## Cs3Au2I in Immm
PET-OMat-S (machine-learned potential) results
bulk modulus: 7 GPa

## Al3In2NAs4 in Imm2, no. 44
r²SCAN+rVV10 results
ΔH_mix relative to In5NAs4 (Imm2) and Al5NAs4 (Imm2): 57.01 meV atom⁻¹

## ScGa3O6 in P-6m2, no. 187
SevenNet-l3i5 (machine-learned potential) results
bulk modulus: 172 GPa

## ScAlPAs in R3m, no. 160
MS1 results
enthalpy of formation: -0.83 eV/atom